Crystal & System & Theory & Remark & Result \\
\hline
clean Cu(111) & reaction C4H7O2* + H2O → nPrCOOH + OH* at a full inhibitor layer of butanoic acid (bound by nPrCOOH → C4H7O2* + ½ H2; 6.1 per nm²), 1.48 nm² cell, gas at 10 Pa & transition-state theory on rev-vdW-DF2//r2SCAN+rVV10 & r2SCAN+rVV10 missed its lab check on layers' densities and losses; a higher saddle may lie on the way; a lower path may exist; may be too slow, as its settled product isn't used & lg(k_rev/s⁻¹), T = 250 °C 7.4; log10 of the reaction probability at 250 °C -8.3 \\
clean Ru(0001) & reaction Cu(hfac)2 → C10HCuF12O4* + H* (by C-H scission; Cu(hfac)2 = bis(hexafluoroacetylacetonato)copper), 1.57 nm² cell, gas at 10 Pa & transition-state theory on r2SCAN+rVV10 & this method missed its lab check on sticking probabilities & lg(k_rev/s⁻¹), T = 250 °C 0.2; log10 of the reaction probability at 250 °C 0.0 \\
clean W(110) & reaction Hf(NMe2)4 → C8H23HfN4* + H* (by C-H scission; Hf(NMe2)4 = tetrakis(dimethylamido)hafnium) at a full inhibitor layer of pinacolborane (bound by HBpin → BC6H12O2* + ½ H2; 2.7 per nm²), less one molecule per cell,, 1.48 nm² cell, gas at 10 Pa & transition-state theory on optB88-vdW//r2SCAN+rVV10 & not checked against measurements; other bonds change too; with estimated vibrations & lg(k_rev/s⁻¹), T = 250 °C 0.1 \\
4H-SiC(0001) with 1 ML of OH (one atop each surface Si) & reaction Mo(PhEt)2 → Mo(PhEt)* + PhEt (Mo(PhEt)2 = bis(ethylbenzene)molybdenum), 0.98 nm² cell, gas at 10 Pa & transition-state theory on optB88-vdW//r2SCAN+rVV10 & r2SCAN+rVV10 missed its lab check on sticking probabilities; a lower path may exist; crowded by its periodic images; on the hexagonally stacked one of this polytype's two terraces; the path was followed in a higher electronic state; the saddle covers only part of the step; the saddle may be that of another motion & lg(k_rev/s⁻¹), T = 250 °C 3.3; log10 of the reaction probability at 250 °C -16.1 \\
a-HfO2 (6.7 OH/nm²) & reaction O-H* + SiMe2(nOct)(NMe2) → O-SiMe2(nOct)* + HNMe2 (SiMe2(nOct)(NMe2) = (dimethylamino)dimethyl(octyl)silane), 2.39 nm² cell, gas at 10 Pa & transition-state theory on ωB97M-V//r2SCAN+rVV10 & r2SCAN+rVV10 missed its lab check on sticking probabilities; a lower path may exist; one patch of a glass that a learned potential made & lg(k_rev/s⁻¹), T = 250 °C -5.7; log10 of the reaction probability at 250 °C -8.4 \\
Si(100)-(2×1), with one OH and one H on each dimer, and every OH on the same side of the row & reaction O-H* + HfCp(NMe2)3 → O-Hf(C5H5)(NMe2)2* + HNMe2 (HfCp(NMe2)3 = (cyclopentadienyl)tris(dimethylamido)hafnium), 1.18 nm² cell, gas at 10 Pa & transition-state theory on rev-vdW-DF2//r2SCAN+rVV10 & this method missed its lab check on sticking probabilities & lg(k_rev/s⁻¹), T = 250 °C 8.5; log10 of the reaction probability at 250 °C 0.0 \\
clean Ta(110) & reaction Ru(EtCp)2 → Ru(EtCp)* + EtCp* (Ru(EtCp)2 = bis(ethylcyclopentadienyl)ruthenium), 1.23 nm² cell, gas at 10 Pa & transition-state theory on r2SCAN+rVV10 & this method missed its lab check on sticking probabilities; a higher saddle may lie on the way & lg(k_rev/s⁻¹), T = 250 °C -1.9; log10 of the reaction probability at 250 °C 0.0 \\
bare TiN(100) & reaction [C8H17O3P]H* + MoCl5 → [C8H17O3P]MoCl4* + HCl at a full inhibitor layer of octylphosphonic acid (bound by OctPO3H2 → PC8H18O3* + ½ H2; 5.0 per nm²), 1.78 nm² cell, gas at 10 Pa & transition-state theory on rev-vdW-DF2//r2SCAN+rVV10 & not checked against measurements; a higher saddle may lie on the way; with estimated vibrations & lg(k_rev/s⁻¹), T = 400 °C 2.6; log10 of the reaction probability at 400 °C -13.9 \\
wz-CoO(0001) with 5.7 bridging OH nm⁻², as a model of the native oxide on cobalt & reaction O-H* + MoO2Cl2 → O-MoO2Cl* + HCl at a full inhibitor layer of 3-hexyne (bound by hexyne + H* → C6H11*; 2.8 per nm²), less one molecule per cell,, 1.40 nm² cell, gas at 10 Pa & transition-state theory on optB88-vdW//r2SCAN+rVV10 & not checked against measurements; other bonds change too; this method nearly closes the oxide's gap; with estimated vibrations & lg(k_rev/s⁻¹), T = 400 °C 10.0 \\
amorphous Al2O3 with 7.2 OH per nm² & reaction O-H* + SiMe3(NMe2) → O-SiMe3* + HNMe2 (SiMe3(NMe2) = (dimethylamino)trimethylsilane), 1.11 nm² cell, gas at 10 Pa & transition-state theory on rev-vdW-DF2//r2SCAN+rVV10 & this method missed its lab check on sticking probabilities; one patch of a glass that a learned potential made; the saddle may be that of another motion; the slab has a lower form & lg(k_rev/s⁻¹), T = 250 °C -2.5 \\
amorphous MoO3 with 4.1 OH per nm² (a model of molybdenum's native oxide), carrying the product of O-H* + Mo(NMe2)4 → O-Mo(NMe2)3* + HNMe2 & reaction Mo(NMe2)3* + H2 → MoH(NMe2)2* + HNMe2, 1.46 nm² cell, gas at 10 Pa & transition-state theory on HSE06-D3(BJ)//r2SCAN+rVV10 & not checked against measurements; a spin crossing wasn't calculated; its electronic state is in doubt; one patch of a glass that a learned potential made; the precursor's own reaction is doubtful & lg(k_rev/s⁻¹), T = 250 °C 4.2; log10 of the reaction probability at 250 °C -10.8 \\
clean Mo(110) & reaction Si(NCO)4 → Si(NCO)3* + NCO* at a full inhibitor layer of aniline (bound by aniline → C6H6N* + ½ H2; 2.6 per nm²), less one molecule per cell,, 1.54 nm² cell, gas at 10 Pa & transition-state theory on r2SCAN+rVV10 & not checked against measurements; with estimated vibrations & lg(k_rev/s⁻¹), T = 250 °C 12.1; log10(forward TOF / s⁻¹) at 250 °C, without the back reaction 4.2 \\
bare TaN(100) (cubic, distorted) & reaction MoOCl4 → MoOCl3* + Cl*, 1.54 nm² cell, gas at 10 Pa & transition-state theory on rev-vdW-DF2//r2SCAN+rVV10 & this method missed its lab check on sticking probabilities; a structure isn't fully relaxed; its electronic state is in doubt; other bonds change too; the ideal slab's distortion is peculiar to this cell & lg(k_rev/s⁻¹), T = 250 °C 3.8; log10 of the reaction probability at 250 °C 0.0 \\
CoSi2(111) terminating in a Si-Co-Si sandwich layer, without adsorbates & reaction MoF6 → MoF5* + F*, 1.10 nm² cell, gas at 10 Pa & transition-state theory on rev-vdW-DF2//r2SCAN+rVV10 & this method missed its lab check on sticking probabilities; a higher saddle may lie on the way; a lower path may exist; a structure isn't fully relaxed; other bonds change too; the saddle covers only part of the step; the saddle may be that of another motion & lg(k_rev/s⁻¹), T = 250 °C 4.1 \\
bare NiAl(110) & reaction Ru(dmbd)(CO)3 → Ru(dmbd)(CO)2* + CO* (Ru(dmbd)(CO)3 = tricarbonyl(2,3-dimethylbutadiene)ruthenium), 0.92 nm² cell, gas at 10 Pa & transition-state theory on optB88-vdW//r2SCAN+rVV10 & r2SCAN+rVV10 missed its lab check on sticking probabilities; a higher saddle may lie on the way & lg(k_rev/s⁻¹), T = 250 °C 5.3 \\
clean Co(0001) & reaction MoCl5 → MoCl5* (between the inhibitors) at a full inhibitor layer of butanal (bound by butanal → C4H7O* + ½ H2; 6.1 per nm²), less one molecule per cell,, 1.47 nm² cell, gas at 10 Pa & transition-state theory on r2SCAN+rVV10 & not checked against measurements; from a constrained structure, not a true saddle; the inhibitors move aside, over an unknown barrier; the reference layer relaxed to a lower form; the top may be a constrained point on the way into the layer; with estimated vibrations & lg(k_rev/s⁻¹), T = 400 °C 4.2 \\
amorphous Si3N4 with 4.3 NH2 and 4.3 NH per nm² & reaction CCTBA → Co2(CO)5(C6H10)* + CO (CCTBA = dicobalt hexacarbonyl tert-butylacetylene), 1.16 nm² cell, gas at 10 Pa & transition-state theory on rev-vdW-DF2//r2SCAN+rVV10 & this method missed its lab check on sticking probabilities; a lower, reacted state exists; its edge-sharing tetrahedra may be unusually reactive; one patch of a glass that a learned potential made; the reference surface relaxed to a lower form; the slab has a lower form & lg(k_rev/s⁻¹), T = 250 °C 7.8; log10 of the reaction probability at 250 °C -10.3 \\
OH-terminated hexagonal La2O3(0001) at a coverage of 10.0 OH nm⁻² & reaction Ru(tmm)(CO)3 → RuC7H6O3* (in which the surface's O-H bond parts; Ru(tmm)(CO)3 = tricarbonyl(trimethylenemethane)ruthenium) at a full inhibitor layer of aniline (bound by aniline + OH* → C6H6N* + H2O; 3.3 per nm²), 1.20 nm² cell, gas at 10 Pa & transition-state theory on ωB97M-V//r2SCAN+rVV10 & not checked against measurements; includes a rearrangement of the surface; other bonds change too; the inhibitors move aside, over an unknown barrier; the slab has a lower form; the surface has many forms, and lower ones may exist; with estimated vibrations & lg(k_rev/s⁻¹), T = 250 °C -2.9 \\
disordered RuO2 layer on Ru(0001), with 3.8 OH per nm² (a model of ruthenium's native oxide), carrying the product of O-H* + MoF6 → O-MoF5* + HF & reaction MoF5* + H2 → MoHF4* + HF, 1.57 nm² cell, gas at 10 Pa & transition-state theory on r2SCAN+rVV10 & not checked against measurements; one patch of a glass that a learned potential made; the precursor's own reaction is doubtful; the product isn't quite the equation's & lg(k_rev/s⁻¹), T = 250 °C 12.9 \\
unpassivated (010)-oriented NiSi (Pnma axes, with b the smallest lattice constant) & reaction [C4H9S]* + MoCl5 → Cl* + [C4H9S]MoCl4 at a full inhibitor layer of butanethiol (bound by BuSH → C4H9S* + H*; 4.4 per nm²), 1.13 nm² cell, gas at 10 Pa & transition-state theory on r2SCAN+rVV10 & not checked against measurements; each molecule is taken to wait as the bound ion; from a constrained structure, not a true saddle; other bonds change too; the products lie above the transition state; the slab has a lower form; with estimated vibrations & lg(k_rev/s⁻¹), T = 400 °C 4.3 \\
clean Pt(111) & reaction Ru(chd)(CO)3 → Ru(chd)(CO)2* + CO* (Ru(chd)(CO)3 = tricarbonyl(1,3-cyclohexadiene)ruthenium), 1.07 nm² cell, gas at 10 Pa & transition-state theory on optB88-vdW//r2SCAN+rVV10 & r2SCAN+rVV10 missed its lab check on sticking probabilities; a higher saddle may lie on the way; an unconfirmed saddle; from a constrained structure, not a true saddle; its electronic state is in doubt & lg(k_rev/s⁻¹), T = 250 °C 1.3 \\
methylated amorphous SiO2 (a model of SiOCH), with 2.8 Si-CH3 and 1.4 OH per nm² & reaction O-H* + Co(iPr-amd)2 → O-Co(iPr-amd)* + HiPr-amd (Co(iPr-amd)2 = bis(N,N'-diisopropylacetamidinato)cobalt) at a full inhibitor layer of (dimethylamino)trimethylsilane (bound by SiMe3(NMe2) + H* → SiC3H9* + C2H7N; 0.7 per nm²), 1.45 nm² cell, gas at 10 Pa & transition-state theory on optB88-vdW//r2SCAN+rVV10 & not checked against measurements; from a constrained structure, not a true saddle; its electronic state is in doubt; one patch of a glass that a learned potential made; the slab may have a lower form; with estimated vibrations & lg(k_rev/s⁻¹), T = 250 °C 8.4 \\